Simulation summary

At the HSE06 hybrid DFT level, NiCu4Sn [F-43m] shows a heat of formation of 0.10 eV per atom.

At the DFT (PBEsol) level, Ga₃B₂As₅ [I-4m2] shows a heat of formation of -0.04 eV per atom.

At the r²SCAN+D3(BJ) level, Al₂Se₂S [Cm] shows a heat of formation of -1.08 eV per atom.

At the rev-vdW-DF2 level, CaPtZn2 [P4/mmm] shows a heat of formation of -0.39 eV per atom.